We ran PET-MAD-S 1.6 (machine-learned potential) on trigonal B3Al3PSb5 (space group P3m1) and found that its heat of formation is 0.10 eV atom⁻¹.

When orthorhombic W2MoSi6 (space group C222) ((100) in-plane biaxial strain of -1.2%) is calculated with PET-OMat-S (machine-learned potential), the minimum optical phonon frequency ω_min at the Γ point (imaginary modes negative) is 143.5 cm^-1.

We ran LDA on Fe (space group Fm-3m) (remark: doubtful) and found that its electronic DOS in a window of about ±0.2 eV centered on the Fermi energy is 1.609 states/eV per atom, its average Fermi velocity is 3.809 10⁵ m/s, its VRH shear modulus G is 206.2 GPa, its polycrystalline Young's modulus (Hill) is 516.9 GPa, its elastic constant C11 is 518.8 GPa and its elastic constant C12 is 264.3 GPa. Experiment gives Fe (bcc, Im-3m) a shear modulus of 83 GPa and a Young's modulus of 200 GPa (298 K).

When tetragonal Ba3ZrPb2O9 (space group P4/mmm) is calculated with r2SCAN (remark: doubtful: so small a gap may close between the k-points), the computed band gap Eg is 0.03 eV.

When hexagonal LiBr (space group P63/mmc) ((10-10) in-plane biaxial strain of -3%) is calculated with PBE, the minimum optical phonon frequency ω_min at the Γ point (imaginary modes negative) is 77.20 cm^-1 and the ε∞ (isotropic average) is 3.513. When unstrained LiBr (Fm-3m) is measured, the electronic permittivity is 3.2 (from n squared).

When trigonal Mg2Zn2SSe3 (space group P3m1) is calculated with PBEsol, the volume is 23.4 Å3/atom.

When orthorhombic TiRuNi2Si8 (space group Cmmm) is calculated with PET-OMAD-S (machine-learned potential), the volume is 14.1 Å3/atom.

We ran PBE on rhombohedral Ga3AlO6 (space group R3) and found that its volume is 9.8 Å3/atom.

We ran r2SCAN on an atomically thin sheet of SnO (biaxial in-plane strain ε = +1%) and found that its E_vac − E_VBM is 5.71 eV.

We ran r2SCAN on monoclinic AgCu2Ge (space group Pm) and found that its volume is 14.2 Å3/atom.

When monoclinic Mg3Co5O8 (space group Pm) is calculated with PBEsol (remark: not the ground state), the maximum local spin moment is 2.586 Bohr magnetons.

When orthorhombic Ba3SrZr2O8 (space group Amm2) (ε_[001] = +1.5%, uniaxial) is calculated with r2SCAN, the computed band gap Eg is 3.74 eV.